Q: What does optB88-vdW//rev-vdW-DF2 give for CH<sub>3</sub>CH<sub>2</sub>OH* → CH<sub>2</sub>CH<sub>2</sub>OH* + H* on Cp-precovered Rh(111) (1.9 Cp/nm²) (1.57 nm² surface supercell) (remark: the same calculation in rev-vdW-DF2 missed its lab check on clean surfaces' barriers)?
A: The activation barrier from the adsorbed reactant is 0.82 eV and the reverse activation barrier from the separately adsorbed products is 0.73 eV.

Q: What does optB88-vdW//rev-vdW-DF2 give for the decomposition of surface-bound HCOOH to surface-bound HCOO and H on Mo(110) with 10.7 coadsorbed CO per nm² (1.12 nm² surface supercell) (remark: the same calculation in rev-vdW-DF2 missed its lab check on clean surfaces' barriers)?
A: The activation barrier from the adsorbed reactant is 0.83 eV, the reverse activation barrier from the separately adsorbed products is 1.72 eV and the energy of the transition state less that on the clean surface, both relative to the gas is 1.20 eV.

Q: What does rev-vdW-DF2 give for the reaction Ru(C6H6)(tmm)* → Ru(cyclo[CCHCHCHCHCH])(tmm)* + H* on Ru(0001) precovered with 3.1 tmm per nm² (1.59 nm² cell, tmm: trimethylenemethane) (remark: this method missed its lab check on clean surfaces' barriers; the barrier may be too high, as the path starts above the reactants' lowest state)?
A: The activation barrier from the adsorbed reactant is 1.81 eV and the energy of the transition state relative to the gas-phase reactant is 1.27 eV.

Q: What does RPBE//rev-vdW-DF2 give for H<sub>2</sub>_ads → 2 H_ads on Ir(211) (preadsorbed acac, 2.2 nm⁻²) (1.82 nm² cell, acac: acetylacetonate) (remark: it may split as it lands; the saddle is mainly another motion than the bond's breaking)?
A: The activation barrier from the adsorbed reactant is 0.36 eV.

Task: estimate the r²SCAN+rVV10//rev-vdW-DF2 result for dissociation of adsorbed CH<sub>3</sub>CH(CH<sub>3</sub>)NCHCH into CH<sub>3</sub>C(CH<sub>3</sub>)NCHCH* and H* on Al-terminated NiAl(100) (remark: the same calculation in rev-vdW-DF2 missed its lab check).
Answer: activation barrier from the adsorbed reactant 0.97 eV

Q: What does rev-vdW-DF2 give for the SiH<sub>4</sub>* → SiH<sub>3</sub>* + H* step on a NiSi(111) slab with Ni/Si termination and 1.9 Me-amd per nm² already adsorbed (1.54 nm² cell, Me-amd: N,N'-dimethylacetamidinate) (remark: this method missed its lab check on clean surfaces' barriers; an adsorbed state may be short-lived; the search may have missed a lower arrangement of the layer)?
A: The activation barrier from the adsorbed reactant is 0.31 eV.

Task: estimate the RPBE//rev-vdW-DF2 result for the bond-breaking step that turns adsorbed PH<sub>2</sub> into adsorbed PH plus hydrogen adatom on Co/Si-terminated CoSi<sub>2</sub>(110).
Answer: activation barrier from the adsorbed reactant 0.42 eV

Q: What does rev-vdW-DF2 give for the reaction Hf(MeCp)2* → Hf(cyclo[C(CH2)CHCHCHCH])(MeCp)* + H* on Si-terminated HfSi(210) (axes b < c < a) (remark: this method missed its lab check; the barrier may be too low, as DFT didn't follow the whole path)?
A: The activation barrier from the adsorbed reactant is 0.98 eV.

Q: What does rev-vdW-DF2 give for the reaction Cu(iPr-amd)* → Cu* + iPr-amd* on Al-terminated θ-CuAl2(001) precovered with 5.5 C2H5 per nm² (1.83 nm² cell, iPr-amd: N,N'-diisopropylacetamidinate) (remark: this method missed its lab check on clean surfaces' barriers; the surface itself rearranges; the layer rearranges into a higher form than its reference, and a lower one may exist; an adsorbed state may be short-lived)?
A: The activation barrier from the adsorbed reactant is 1.19 eV.

Q: What does RPBE//rev-vdW-DF2 give for the reaction Hf(NH3)(Cp)* → Hf(NH3)* + (Cp)* on Hf/N-terminated HfN(100) (remark: only an estimate, as no saddle converged)?
A: The activation barrier from the adsorbed reactant is 1.45 eV.

Task: estimate the r²SCAN+rVV10//rev-vdW-DF2 result for the reaction Al(CH3)2Cl* → Al(CH3)Cl* + CH3* on Al-terminated RuAl(100) precovered with 2.5 acac per nm² (1.61 nm² cell, acac: acetylacetonate) (remark: the same calculation in rev-vdW-DF2 missed its lab check on clean surfaces' barriers; the saddle has no imaginary mode on a rigid slab).
Answer: activation barrier from the adsorbed reactant 1.11 eV

Task: estimate the r²SCAN+rVV10//rev-vdW-DF2 result for the reaction Al(N(CH3)2)(iPr-amd)* → Al(iPr-amd)* + N(CH3)2* on Al/Cu-terminated η2-CuAl(001) (axes b < c < a) (iPr-amd: N,N'-diisopropylacetamidinate) (remark: the same calculation in rev-vdW-DF2 missed its lab check).
Answer: activation barrier from the adsorbed reactant 1.29 eV